Computed values

- ScPt₅S (P4/mmm): SevenNet-l3i5 (machine-learned potential) (remark: without LO-TO splitting) highest zone-center phonon 273 cm⁻¹
- CaBe₅As₄ (P3̄m1): HSEsol calculated smallest direct gap 2.001 eV
- TaCuPtPd (I4̄m2): HSE06 volume 14.7 Å³ per atom
- PtAu2Cu4 (I4/mmm): HSE06 formation energy -0.05 eV per atom
- Na2ZnSiS2Se2 (Fmm2): r2SCAN static dielectric constant 7.1
- ZrSnS₂Se₂ (Cm): HSE06+D3(BJ) calculated smallest direct gap 0.907 eV
- Hf₂GaN (R3m), at 5 GPa: SCAN density of states within about 0.2 eV of the Fermi level 0.313 states/eV per atom, mean Fermi velocity 5.655 10⁵ m/s
- Ag₂ZnF₄ (I4̄): r²SCAN+SOC calculated band gap 1.62 eV
- pyrite-type PtN₂, +2.4% biaxial strain in the (001) plane, other dimensions held: PET-MAD-S 1.6 (machine-learned potential) energy relative to the unstrained cell 23.78 meV/atom, mean in-plane stress, positive in tension 16.06 GPa
- TaNb₅N₃ (Cm): HSE06 volume 13.2 Å³ per atom
- Mg₂CoZn₂Hg (C2/m): r2SCAN density 7.469 g/cm³, mean distance to the nearest neighbour 2.664 Å, lattice constant a 8.780 Å, lattice constant b 5.012 Å, lattice constant c 5.273 Å, β of the conventional cell 122.8 °
- KCl₂ (I4/mmm): PBEsol+D3(BJ) (remark: without LO-TO splitting) highest zone-center phonon 361 cm⁻¹